Calculated properties

Q: What does r2SCAN on HSE06 geometries give for interstitial Si (Si_i) in 4H-silicon carbide (4H polytype, charge +1, spin 1/2, about C1 symmetry, nucleus: Si with 4 C at 1.82 to 2.02 Å and 1 Si at 2.36 Å, with the most spin) (remark: this charge is never the stable one; probably depends on the cell's size; sensitive to the k-mesh; rough, as it's sensitive to the k-mesh; the isotropic part lacks core polarization)?
A: The Si-29 contact hyperfine constant is -31.9 MHz and the b(²⁹Si) (A∥ = a + 2b) is -6.32 MHz.

Task: estimate the DD-PBE0 on HSE06 geometries result for Pt on Si's site next to Te on Si's site in diamond cubic Si [Fd-3m] (charge +1, spin 1/2, about Cs symmetry, nucleus: Si with 1 Pt at 2.32 Å and 3 Si at 2.33 to 2.41 Å, 2.32 Å from the atom with the most spin, mean of 2 alike) (remark: the isotropic part lacks core polarization).
Answer: Si-29 contact hyperfine constant -18.8 MHz and b(²⁹Si) (A∥ = a + 2b) -5.63 MHz

Q: What does PBEsol on HSE06 geometries give for C on O's site next to Si on Zr's site in monoclinic ZrO2 [P21/c] (charge +1, spin 1/2, on the O site with 4 Zr at a mean 2.21 Å, about C1 symmetry, nucleus: Si with 3 O at 1.64 to 1.67 Å and 1 C at 1.86 Å, part of the defect, 1.86 Å from the atom with the most spin) (remark: this charge is never the stable one; the isotropic part lacks core polarization)?
A: The Si-29 contact hyperfine constant is 31.7 MHz and the b(²⁹Si) (A∥ = a + 2b) is -3.43 MHz.

Q: What does PBEsol on HSE06 geometries give for a N-on-O substitution paired with a Na interstitial (N_O–Na_i) in low quartz (silica) (charge -1, spin 1/2, about C1 symmetry, nucleus: Si with 4 O at 1.66 to 1.76 Å, with the most spin) (remark: this charge is never the stable one; the isotropic part lacks core polarization)?
A: The Si-29 contact hyperfine constant is -750 MHz and the b(²⁹Si) (A∥ = a + 2b) is -32.1 MHz.

Task: estimate the DD-PBE0 on HSE06 geometries result for an Ag-on-Si substitution (Ag_Si) in zinc-blende Si0.5Ge0.5 (an ordered alloy, charge +1, spin 1, about Cs symmetry, nucleus: Si with 4 Ge at 2.40 Å, 5.97 Å from the atom with the most spin, mean of 4 alike) (remark: the isotropic part lacks core polarization).
Answer: Si-29 contact hyperfine constant -3.59 MHz and b(²⁹Si) (A∥ = a + 2b) -1.27 MHz

Q: What does PBEsol on HSE06 geometries give for O on N's site next to Si on Al's site in wurtzite AlN [P63mc] (charge -1, spin 1/2, about Cs symmetry, nucleus: Si with 3 N at 1.83 to 1.96 Å, part of the defect and with the most spin) (remark: the isotropic part lacks core polarization)?
A: The Si-29 contact hyperfine constant is 66.3 MHz and the b(²⁹Si) (A∥ = a + 2b) is -23.0 MHz.

Task: estimate the hybrid DFT (HSE06) result for an Ir-on-Si substitution (Ir_Si) in β-silicon nitride (charge 0, spin 1/2, about Cs symmetry, nucleus: Si with 4 N at 1.71 to 1.72 Å, 3.14 Å from the atom with the most spin) (remark: the isotropic part lacks core polarization).
Answer: Si-29 contact hyperfine constant -11.6 MHz and b(²⁹Si) (A∥ = a + 2b) -1.69 MHz

Task: estimate the hybrid DFT (HSE06) result for a Si antisite on the Hf site paired with an Y-on-Hf substitution (Si_Hf–Y_Hf) in hafnium silicate (HfSiO4) [I4_1/amd, tetragonal] (charge -2, spin 1/2, about C1 symmetry, nucleus: Si with 3 O at 1.70 to 1.75 Å, part of the defect and with the most spin) (remark: the isotropic part lacks core polarization).
Answer: Si-29 contact hyperfine constant -2459 MHz and b(²⁹Si) (A∥ = a + 2b) -53.2 MHz

Task: estimate the DD-PBE0 on HSE06 geometries result for a F-on-O substitution (F_O) in zircon-type ZrSiO4 (charge 0, spin 1/2, about Cs symmetry, nucleus: Si with 4 O at 1.63 to 1.64 Å, 3.65 Å from the atom with the most spin) (remark: this charge is never the stable one; the isotropic part lacks core polarization).
Answer: Si-29 contact hyperfine constant -13.5 MHz and b(²⁹Si) (A∥ = a + 2b) -0.54 MHz

Q: What does DD-PBE0 on HSE06 geometries give for Si on Hf's site next to Sn on Hf's site in monoclinic HfO2 [P21/c] (charge +1, spin 1/2, about C1 symmetry, nucleus: Si with 4 O at 1.64 to 1.67 Å, part of the defect, 2.84 Å from the atom with the most spin) (remark: the isotropic part lacks core polarization)?
A: The Si-29 contact hyperfine constant is 15.9 MHz and the b(²⁹Si) (A∥ = a + 2b) is -0.61 MHz.

Q: What does r2SCAN on HSE06 geometries give for a Cr-on-Si substitution (Cr_Si) in sinoite (disilicon dinitride oxide) (charge 0, spin 1, about C1 symmetry, nucleus: Si with 1 O at 1.62 Å and 3 N at 1.71 to 1.73 Å, 3.0 Å from the atom with the most spin) (remark: the isotropic part lacks core polarization)?
A: The Si-29 contact hyperfine constant is -11.0 MHz and the b(²⁹Si) (A∥ = a + 2b) is -1.10 MHz.